At the BLYP level, rhombohedral Ti2PtNiSi2 in R3m (uniaxial [11-20] strain of +1.2%) shows an E_strained − E_unstrained of 1.240 meV atom⁻¹ and an applied uniaxial stress (σ > 0 for tension) of 2.131 GPa.
At the SevenNet-l3i5 (machine-learned potential) level, tetragonal Ti4RuFe3 in I4/mmm (-2.25% biaxial (001) strain at constant perpendicular cell length) shows an E_strained − E_unstrained of 21.31 meV atom⁻¹ and a mean in-plane stress σ∥ (positive = tensile) of -12.22 GPa.
According to DFT (PBEsol), orthorhombic Ta3N5 (+1% biaxial (100) strain at constant perpendicular cell length) has an E_strained − E_unstrained of 4.039 meV atom⁻¹ and a mean in-plane stress σ∥ (positive = tensile) of 5.246 GPa.
At the PET-OMat-S (machine-learned potential) level, tetragonal Ti2NbMn3 in P4/mmm ([001] axis strained by -2.25%, remaining dimensions unchanged) shows an E_strained − E_unstrained of 7.092 meV atom⁻¹ and an applied uniaxial stress (σ > 0 for tension) of -7.566 GPa.
According to DFT (PBEsol), pyrochlore Sc2Si2O7 in Fd-3m (+6.75% [001]/[110] shear strain) has an E_strained − E_unstrained of 18.41 meV atom⁻¹ and a shear stress τ of 9.536 GPa.
According to SevenNet-l3i5 (machine-learned potential), ScRhGe in P-62m (+1.6% uniaxial strain along [11-20], other dimensions held) has an E_strained − E_unstrained of 2.625 meV atom⁻¹ and an applied uniaxial stress (σ > 0 for tension) of 3.080 GPa.
According to SevenNet-0 (machine-learned potential), FeIr2Co in Pmmn (+2% biaxial strain in the (001) plane) has an E_strained − E_unstrained of 9.356 meV atom⁻¹ and a mean in-plane stress σ∥ (positive = tensile) of 5.792 GPa.
At the DFT (PBEsol) level, rhombohedral CaSiF6 in R-3 (uniaxial [0001] strain of +1%) (remark: doubtful: the pseudopotential, basis or grid may have caused an error) shows an E_strained − E_unstrained of 0.156 meV atom⁻¹.
At the DFT (PBEsol) level, rhombohedral LaYScAlO6 in R3 (+1.6% biaxial (0001) strain at constant perpendicular cell length) shows an E_strained − E_unstrained of 7.849 meV atom⁻¹ and a mean in-plane stress σ∥ (positive = tensile) of 6.872 GPa.
At the DFT (PBEsol) level, tetragonal MgHfPtZn in P42/mmc ((001)-plane biaxial strain: +3.6%) (remark: doubtful) shows an E_strained − E_unstrained of 12.64 meV atom⁻¹.
According to r2SCAN meta-GGA, hexagonal Ti2Sn in P63/mmc (+2.4% [1-100]/[0001] shear strain) has an E_strained − E_unstrained of 1.869 meV atom⁻¹ and a shear stress τ of 1.366 GPa.
At the PET-OMat-S+D3(BJ) (machine-learned potential) level, tetragonal La8As4Sb3P in I4/mmm (uniaxial [001] strain of +3%) shows an E_strained − E_unstrained of 11.35 meV atom⁻¹ and an applied uniaxial stress (σ > 0 for tension) of 3.812 GPa.